Calculated properties

At the r²SCAN+rVV10 level, the band of the symmetric C-H stretch of CH3 bonded to Si (one mode per cell) at the reacting site after the step SiH3CH3(g) → SiH2CH3* + H* (at the two atoms of one dimer (bare Si and bare Si)) on clean Si(001)-(2×1) surface (2.4 nm² cell) (remark: not checked against measurements; this method's intensities are noisy on Si and Ge, and weak ones by twofold or more; the product may have lower forms) shows an IR intensity per cell with the field normal to the surface of 2.0 km/mol.